Simulation summary

Crystal, Space group, System, Theory, Remark, Result, measured
MoW2(001), #139, film 9.4 angstroms in thickness, EAM (force field), -, surface energy σ 3.21 J/m², -
Al2Ga3AsSb4(010), #8, film 4.3 angstroms in thickness, PET-OMAD-S (machine-learned potential), -, surface energy σ 0.50 J/m², -
Ga2Y, -, "(11-20) slab, thickness ≈ 8 Å, Si substituted for the outermost Ga", PBE, -, average nearest-neighbor distance 2.679 Å; thickness excluding van der Waals radii 6.472 Å; substituent–host nearest-neighbor distance in the film 2.455 Å, -
VOCl, Pmmn, "sheet, 1 layer", LDA, -, net magnetic moment μ 0.67 μ_B/atom, -
BiSb, R3m, "(11-20) surface, 8.9 Å film", HSEsol, -, CBM depth below vacuum 4.29 eV, -
beta-Ge3N4, P63/m, "(0001) surface, 7.8 Å film", PBE, -, ionisation energy 5.93 eV, -
SnCuNi2(100), #40, film 8.5 angstroms in thickness, PBE, -, surface energy σ 1.44 J/m², -
Ru2WZr3Si3(010), #38, film 5.9 angstroms in thickness, PET-OMAD-S (machine-learned potential), -, surface energy σ 2.51 J/m², -
InRbTe2(101), #140, film 5.6 angstroms in thickness, HSE06@PBE, -, CBM depth below vacuum 2.32 eV, -
AlGaO3, #8, "N on the O site (next to 1 Al and 2 Ga), on 1 of 18 sublattice sites", PBE, -, total magnetization of the cell 1 Bohr magnetons; maximum spin magnetic moment on a single atom 0.546 Bohr magnetons, -
WMoS4, #8, "2D sheet, 3-layer-thick film", PBE+D3(BJ), -, average nearest-neighbor distance 2.403 Å; thickness excluding van der Waals radii 15.22 Å; avg. interlayer spacing 6.038 Å, -
ZnGaInO4, #160, "neutral In monovacancy, supercell size: 28 atoms, reference: pure elements", PET-OMat-S (machine-learned potential), -, E_form 8.14 eV, -
CsSi, #63, -, SevenNet-0 (machine-learned potential), -, ΔHf 0.02 eV/atom, -
FeNi2, Pmmm, -, PBEsol, -, density of electronic states g(E) within roughly 0.2 eV on either side of the Fermi level 1.016 states/eV per atom; spin polarization around the Fermi energy -64.54 %; maximum spin magnetic moment on a single atom 2.602 Bohr magnetons, -
NbSSe, R3m, "sheet, 1 layer", PBE+D3(BJ), -, density of electronic states g(E) within roughly 0.2 eV on either side of the Fermi level 0.905 states/eV per atom, -
Sc3In2N5, C2/m, "(100) surface, 13.8 Å film", PBEsol, -, average nearest-neighbor distance 2.178 Å; distance between the top and bottom atomic planes of the slab 12.66 Å; minimum atomic pair distance r_min 1.997 Å, -
WN(10-10), #186, film 5.0 angstroms in thickness, PBE, doubtful, density of electronic states g(E) within roughly 0.4 eV on either side of the Fermi level 0.779 states/eV per atom, -
Pd(001), -, film 3.9 angstroms in thickness, PBEsol, -, work function Φ 5.24 eV, "Pd (fcc (A1), Fm-3m): work function 4.99 eV"
CSi5, P3m1, "B substituting for Si (site 2 of 5), 1 in 20", r2SCAN, -, density of electronic states g(E) within roughly 0.4 eV on either side of the Fermi level 0.098 states/eV per atom, -
Ag2BrI(100), #12, film 6.4 angstroms in thickness, PBE, "doubtful: the cells may differ in a second way, such as a distortion that only some of them made, so their differences needn't come from the stated change", surface energy σ 0.07 J/m², -
C54 TiSi2(010), #70, film 8.2 angstroms in thickness, PBE, doubtful: it includes the strain energy of another functional's geometry, surface energy σ 1.90 J/m², -
HgCd5S3TeSe2, #6, -, PBE, -, average distance from Te to its 4 nearest neighbors 2.816 Å; average distance from Se to its 4 nearest neighbors 2.691 Å, -
NbTaN2, #44, -, PBEsol, -, unit-cell edge length a 2.928 Å; cell parameter along the b axis 5.726 Å; lattice parameter c 5.071 Å; crystal density 11.79 g/cc; average nearest-neighbor distance 2.214 Å; minimum atomic pair distance r_min 2.214 Å, -
CdSnTe2(11-20), #166, film 8.9 angstroms in thickness, PBE, -, ionisation energy 4.60 eV, -
CoMnAs, #25, -, LDA, -, density of electronic states g(E) within roughly 0.2 eV on either side of the Fermi level 0.704 states/eV per atom; spin polarization around the Fermi energy -41.75 %; maximum spin magnetic moment on a single atom 2.693 Bohr magnetons, -
ferroelectric LiNbO3, R3c, "Ti substituting for Nb, 1 in 8", PBEsol, -, total magnetization of the cell 1 Bohr magnetons; maximum spin magnetic moment on a single atom 0.137 Bohr magnetons, -
lautite (CuAsS), -, "(010) face, film 5.6 angstroms in thickness", PBE, -, CBM depth below vacuum 3.86 eV, -
GaCaGeH, #156, -, PBE, -, ΔHf -0.41 eV/atom, -
1T-NiTe2(10-10), #164, film 13.3 angstroms in thickness, PBEsol, doubtful, density of electronic states g(E) within roughly 0.2 eV on either side of the Fermi level 0.574 states/eV per atom, -
3R-MoSe2, -, "2D sheet, 1 ML", LDA, doubtful: it includes the strain energy of another functional's geometry, ΔHf -0.68 eV/atom, -
Cd2SSe, P3m1, -, revPBE+D3(BJ), -, calculated direct band gap 0.824 eV, -
β-Si3N4, P63/m, -, HSE06, -, calculated largest gap near EF 5.777 eV; calculated ε(lowest unoccupied) − ε(highest occupied) 5.777 eV, Si3N4 (amorphous): band gap 5.0 eV (298 K)